formula; space group; system; theory; remark; result
MgO; R3m; -; r²SCAN; doubtful: two programs disagree under PBEsol; lattice parameter c 31.18 angstrom
TiCrRu4Ir2; Cmmm; -; rMS-RPBEl; -; "electronic density of states near the Fermi level (within about 0.4 eV) 0.945 states/eV per atom; alloy formation enthalpy from the P4/mmm parent compounds TiCrIr6 and TiCrRu6 -32.15 meV per atom"
Lu5ScWO12; P1; -; r²SCAN; -; ΔEf -3.60 eV per atom
HgO; P3221; +1.6% uniaxial strain along [0001]; LDA; without LO-TO splitting; highest-frequency Γ mode without LO–TO splitting 570 cm⁻¹